Calculated properties

[PBEsol on r2SCAN+rVV10 geometries] slab model of the monoclinic ZrO2 (-111) surface (P21/c, free-standing, 6 cation layers), bare, doped with 1 Al for Zr and 1 interstitial H per 44 Å² cell, dopants in the second cation layer (remark: the same calculation in r2SCAN+rVV10 missed its lab check): segregation energy from the film's middle (negative if favorable) = -0.210 eV per Al